{"compound": "YbNiGa2", "space_group": "Cmcm", "method": "r2SCAN", "Yb 5d orbital occupancy per atom": 2.0, "normalized first moment of the occupied Yb 5d projected density of states about EF [eV]": -3.50, "Yb 4f orbital occupancy per atom": 13.7, "normalized first moment of the occupied Yb 4f projected density of states about EF [eV]": -0.29, "Ni 3d orbital occupancy per atom": 8.9, "normalized first moment of the occupied Ni 3d projected density of states about EF [eV]": -2.00}
{"compound": "tetragonal PtO", "method": "r2SCAN", "Pt 5d orbital occupancy per atom": 8.4, "normalized first moment of the occupied Pt 5d projected density of states about EF [eV]": -3.30, "O 2p orbital occupancy per atom": 4.9, "normalized first moment of the occupied O 2p projected density of states about EF [eV]": -7.24}
{"compound": "La2Pd3AgSb4", "space_group": "P-4m2", "method": "r2SCAN", "Ag 4d orbital occupancy per atom": 9.8, "normalized first moment of the occupied Ag 4d projected density of states about EF [eV]": -5.51, "Sb 5s orbital occupancy per atom": 1.6, "normalized first moment of the occupied Sb 5s projected density of states about EF [eV]": -9.92, "Sb 5p orbital occupancy per atom": 3.5, "normalized first moment of the occupied Sb 5p projected density of states about EF [eV]": -3.57}
{"compound": "Na2YNpO6", "space_group": "P21/c", "method": "r2SCAN", "Y 4d orbital occupancy per atom": 1.1, "centroid of the occupied Y 4d PDOS (E_VBM = 0) [eV]": -2.34, "Np 6d orbital occupancy per atom": 1.8, "centroid of the occupied Np 6d PDOS (E_VBM = 0) [eV]": -3.08, "Np 5f orbital occupancy per atom": 3.5, "centroid of the occupied Np 5f PDOS (E_VBM = 0) [eV]": -1.89}
{"compound": "Pd8Al2Sn", "space_group": "Immm", "method": "r2SCAN", "Pd 4d orbital occupancy per atom": 9.4, "normalized first moment of the occupied Pd 4d projected density of states about EF [eV]": -2.93, "Al 3p orbital occupancy per atom": 2.0, "normalized first moment of the occupied Al 3p projected density of states about EF [eV]": -3.64, "Sn 5s orbital occupancy per atom": 1.3, "normalized first moment of the occupied Sn 5s projected density of states about EF [eV]": -8.16}
{"compound": "MgIn2S4", "space_group": "P-1", "method": "r2SCAN+rVV10", "In 5s orbital occupancy per atom": 0.9, "centroid of the occupied In 5s PDOS (E_VBM = 0) [eV]": -5.97, "In 5p orbital occupancy per atom": 1.5, "S 3p orbital occupancy per atom": 4.8, "centroid of the occupied S 3p PDOS (E_VBM = 0) [eV]": -1.86}
{"compound": "La2Pt12Ga7", "space_group": "P-6", "method": "r2SCAN", "La 5d orbital occupancy per atom": 2.0, "normalized first moment of the occupied La 5d projected density of states about EF [eV]": -3.16, "La 4f orbital occupancy per atom": 0.2, "normalized first moment of the occupied La 4f projected density of states about EF [eV]": -2.24, "Pt 5d orbital occupancy per atom": 9.0, "normalized first moment of the occupied Pt 5d projected density of states about EF [eV]": -3.48}
{"compound": "Fe17O18", "space_group": "P-1", "method": "r2SCAN+U", "Fe 3d orbital occupancy per atom": 6.1, "centroid of the occupied Fe 3d PDOS (E_VBM = 0) [eV]": -3.84, "O 2p orbital occupancy per atom": 5.3, "centroid of the occupied O 2p PDOS (E_VBM = 0) [eV]": -4.27}
{"compound": "Cu2MnTe2", "space_group": "F-43m", "method": "r2SCAN", "Cu 3d orbital occupancy per atom": 9.8, "centroid of the occupied Cu 3d PDOS (E_VBM = 0) [eV]": -3.04, "Mn 3d orbital occupancy per atom": 5.4, "centroid of the occupied Mn 3d PDOS (E_VBM = 0) [eV]": -3.80, "Te 5s orbital occupancy per atom": 1.8, "centroid of the occupied Te 5s PDOS (E_VBM = 0) [eV]": -12.19}
{"compound": "Pd8GaAl2", "space_group": "Immm", "method": "r2SCAN", "Pd 4d orbital occupancy per atom": 9.4, "normalized first moment of the occupied Pd 4d projected density of states about EF [eV]": -2.87, "Ga 4s orbital occupancy per atom": 1.2, "normalized first moment of the occupied Ga 4s projected density of states about EF [eV]": -6.94, "Ga 4p orbital occupancy per atom": 2.0, "normalized first moment of the occupied Ga 4p projected density of states about EF [eV]": -3.93}
{"compound": "NaRhF5", "space_group": "C2/c", "method": "r2SCAN", "Rh 4d orbital occupancy per atom": 6.6, "centroid of the occupied Rh 4d PDOS (E_VBM = 0) [eV]": -3.33, "F 2p orbital occupancy per atom": 5.5, "centroid of the occupied F 2p PDOS (E_VBM = 0) [eV]": -3.65}
{"compound": "TlCr2PaO8", "space_group": "C2/m", "method": "r2SCAN", "Tl 6s orbital occupancy per atom": 1.9, "centroid of the occupied Tl 6s PDOS (E_VBM = 0) [eV]": -4.27, "Tl 6p orbital occupancy per atom": 0.4, "centroid of the occupied Tl 6p PDOS (E_VBM = 0) [eV]": -4.70, "Cr 3d orbital occupancy per atom": 3.9, "centroid of the occupied Cr 3d PDOS (E_VBM = 0) [eV]": -5.02}
{"compound": "Y2InN", "space_group": "R-3m", "method": "r2SCAN", "Y 4d orbital occupancy per atom": 1.7, "normalized first moment of the occupied Y 4d projected density of states about EF [eV]": -2.32, "In 5s orbital occupancy per atom": 1.2, "normalized first moment of the occupied In 5s projected density of states about EF [eV]": -5.04, "In 5p orbital occupancy per atom": 2.2, "normalized first moment of the occupied In 5p projected density of states about EF [eV]": -1.69}
{"compound": "InSnSb2", "space_group": "R-3m", "method": "r2SCAN+rVV10", "In 5s orbital occupancy per atom": 1.3, "normalized first moment of the occupied In 5s projected density of states about EF [eV]": -5.17, "In 5p orbital occupancy per atom": 1.8, "Sn 5s orbital occupancy per atom": 1.6, "normalized first moment of the occupied Sn 5s projected density of states about EF [eV]": -6.88, "Sn 5p orbital occupancy per atom": 2.3}
{"compound": "Sc7Si2Te2", "space_group": "Imm2", "method": "r2SCAN", "Te 5p orbital occupancy per atom": 4.6, "normalized first moment of the occupied Te 5p projected density of states about EF [eV]": -4.39}
{"compound": "C16H18O2S", "space_group": "P21", "method": "r2SCAN+rVV10", "C 2p orbital occupancy per atom": 2.8, "centroid of the occupied C 2p PDOS (E_VBM = 0) [eV]": -4.98, "H 1s orbital occupancy per atom": 0.7, "centroid of the occupied H 1s PDOS (E_VBM = 0) [eV]": -5.52, "O 2p orbital occupancy per atom": 4.2, "centroid of the occupied O 2p PDOS (E_VBM = 0) [eV]": -4.74}